DFT results

## •Si≡C3 defect near the SiO2/4H-SiC(11-20) interface, 0.8 Å into the 4H-SiC from interface 1, total charge 0, reaction: Si-H + HF → Si-F + H2
r²SCAN results
remark: one path at one site in one model; only H's modes are counted; not checked against measurements
change in forward barrier height due to zero-point energy, for hydrogen: -0.129 eV
zero-point energy of the transition state minus that of the reactant state, with deuterium: -0.091 eV
ZPE(transition state) − ZPE(final state) for hydrogen: -0.090 eV
ΔE_ZPE,rev (D): -0.064 eV
zero-point energy correction to the reaction energy, with hydrogen: -0.039 eV
ΔZPE of reaction for D: -0.028 eV

## a Si dangling bond (backed by two O and one Si) near the interface of SiO2 on Si0.75Ge0.25(110) strained to Si, 1.4 Å into the amorphous SiO2 from interface 1, total charge 0, reaction: Si• + H2S → Si-SH + H
r²SCAN results
remark: one path at one site in one model; the bonds that change differ from those named; the released atom ends up bonded, not free; may include a change elsewhere in the stack; only H's modes are counted; not checked against measurements
change in forward barrier height due to zero-point energy, for hydrogen: -0.089 eV
zero-point energy of the transition state minus that of the reactant state, with deuterium: -0.063 eV
ZPE(transition state) − ZPE(final state) for hydrogen: -0.096 eV
ΔE_ZPE,rev (D): -0.068 eV
zero-point energy correction to the reaction energy, with hydrogen: 0.007 eV
ΔZPE of reaction for D: 0.005 eV

## a regular Si-O bond near the interface of SiO2 on Si0.5Ge0.5(001) strained to Si, 0.8 Å into the amorphous SiO2 from interface 1, total charge 0, reaction: among the atoms of Si-O + H2O, a step that breaks O-H and forms Si-O, Si-O and O-H
r²SCAN results
remark: one path at one site in one model; a more direct path may be much lower; only H's modes are counted, with one too many at the saddle; not checked against measurements
change in forward barrier height due to zero-point energy, for hydrogen: -0.064 eV
zero-point energy of the transition state minus that of the reactant state, with deuterium: -0.045 eV
ZPE(transition state) − ZPE(final state) for hydrogen: -0.058 eV
ΔE_ZPE,rev (D): -0.041 eV
zero-point energy correction to the reaction energy, with hydrogen: -0.006 eV
ΔZPE of reaction for D: -0.004 eV

## O vacancy near an interface of the Al-doped HfO2/SiO2 bilayer on Si(001), 0.8 Å into the amorphous SiO2 from interface 2, the first interface of SiO2 with HfO2, total charge 0, reaction: Si-Si + H2 → Si-H + H-Si
r²SCAN results
remark: one path at one site in one model; may include a change elsewhere in the stack; only H's modes are counted; not checked against measurements
change in forward barrier height due to zero-point energy, for hydrogen: 0.022 eV
zero-point energy of the transition state minus that of the reactant state, with deuterium: 0.015 eV
ZPE(transition state) − ZPE(final state) for hydrogen: -0.115 eV
ΔE_ZPE,rev (D): -0.081 eV
zero-point energy correction to the reaction energy, with hydrogen: 0.136 eV
ΔZPE of reaction for D: 0.096 eV